We ran r2SCAN+rVV10 on the reaction Zn-O + H2O → Zn-OH + H-O of one molecule with one Zn-O bond in ZnSnO₃ glass (one typical site: 1.99 Å bond, attacked Zn with 4 O neighbors, leaving O with 4 Zn neighbors, angles to the bond 90°, 109° and 113°) (remark: this method missed its lab check on reaction energies; a learned potential made the glass; other bonds change too; the search is unsure in glasses with a metal; the energy may include a settling of the glass; the search may have missed a lower form) and found that its free energy of reaction (each gas at 1 bar, 25 °C) is 1.81 eV, its free energy of reaction (each gas at 1 bar, 400 °C) is 2.43 eV and its free energy of reaction (each gas at 1 bar, 900 °C) is 3.22 eV.

When the reaction In-O + HBr → In-Br + H-O of one molecule with one In-O bond in amorphous InGaZnO4 (at one 2.19 Å bond picked for a low transition state, with the attacked In bonded to 6 O, and the leaving O to 1 Zn and 3 In at angles of 93°, 98° and 128° to the bond) is calculated with r2SCAN+rVV10 (remark: this method missed its lab check on reaction energies; a learned potential made the glass; other bonds change too; the search is unsure in glasses with a metal; the molecule falls apart with no barrier; the attacked bond doesn't fully break), the free energy of reaction (each gas at 1 bar, 25 °C) is 0.68 eV, the free energy of reaction (each gas at 1 bar, 400 °C) is 1.27 eV and the free energy of reaction (each gas at 1 bar, 900 °C) is 2.04 eV.

We ran r2SCAN+rVV10 on the reaction Zn-O + HF → Zn-F + H-O of one molecule with one Zn-O bond in Zn₂SiO₄ glass (one reaction site selected for a low transition state, bond length 2.01 Å, 4 O on the attacked Zn, 1 Si and 3 Zn on the leaving O, angles to that bond at O of 106°, 112° and 113°) (remark: this method missed its lab check on reaction energies; a learned potential made the glass; other bonds change too; the search is unsure in glasses with a metal; the molecule falls apart with no barrier; includes a lasting rearrangement of the glass) and found that its free energy of reaction (each gas at 1 bar, 25 °C) is -0.61 eV, its free energy of reaction (each gas at 1 bar, 400 °C) is -0.01 eV and its free energy of reaction (each gas at 1 bar, 900 °C) is 0.78 eV.

When the reaction Si-Si + HCl → Si-Cl + H-Si of one molecule with one Si-Si bond in hydrogenated silicon-rich silicon nitride (SRN, a-SiN:H, H atomic fraction 13%) represented by Si₅₂N₅₆H₁₆ (for cleavage of one typical 2.41 Å bond between the Si under attack (bound to 1 H, 2 N, 1 Si) and the departing Si (bound to 3 N, 1 Si, at 107°, 110° and 111° to that bond)) is calculated with r2SCAN+rVV10 (remark: this method missed its lab check on reaction energies; the glass is a bond-switching model), the free energy of reaction (each gas at 1 bar, 25 °C) is 0.83 eV, the free energy of reaction (each gas at 1 bar, 400 °C) is 1.45 eV and the free energy of reaction (each gas at 1 bar, 900 °C) is 2.25 eV.

When the reaction Ca-O + NH3 → Ca-NH2 + H-O of one molecule with one Ca-O bond in amorphous CaMgSi2O6 (at one 2.31 Å bond picked for a low transition state and for a low product, with the attacked Ca bonded to 6 O, and the leaving O to 1 Si and 2 Ca at angles of 108° and 132° to the bond) is calculated with r2SCAN+rVV10 (remark: this method missed its lab check on reaction energies; a learned potential made the glass; other bonds change too; the search is unsure in glasses with a metal; the attacked bond doesn't fully break), the free energy of reaction (each gas at 1 bar, 25 °C) is 0.93 eV, the free energy of reaction (each gas at 1 bar, 400 °C) is 1.58 eV and the free energy of reaction (each gas at 1 bar, 900 °C) is 2.40 eV.

When the reaction Nb-O + HF → Nb-F + H-O of one molecule with one Nb-O bond in amorphous Nb2O5 (at one 1.83 Å bond picked as typical, with the attacked Nb bonded to 5 O, and the leaving O to 2 Nb at an angle of 136° to the bond) is calculated with r2SCAN+rVV10 (remark: this method missed its lab check on reaction energies; a learned potential made the glass; other bonds change too; the search is unsure in glasses with a metal; the attacked bond doesn't fully break), the free energy of reaction (each gas at 1 bar, 25 °C) is 0.00 eV, the free energy of reaction (each gas at 1 bar, 400 °C) is 0.59 eV and the free energy of reaction (each gas at 1 bar, 900 °C) is 1.35 eV.

We ran r2SCAN+rVV10 on the reaction Sr-O + HF → Sr-F + H-O of one molecule with one Sr-O bond in amorphous SrTiO3 (at one 2.54 Å bond picked for a low product, with the attacked Sr bonded to 7 O, and the leaving O to 1 Ti and 3 Sr at angles of 100°, 104° and 146° to the bond) (remark: this method missed its lab check on reaction energies; a learned potential made the glass; other bonds change too; the search is unsure in glasses with a metal; the molecule falls apart with no barrier; the attacked bond doesn't fully break) and found that its free energy of reaction (each gas at 1 bar, 25 °C) is -1.66 eV, its free energy of reaction (each gas at 1 bar, 400 °C) is -1.09 eV and its free energy of reaction (each gas at 1 bar, 900 °C) is -0.36 eV.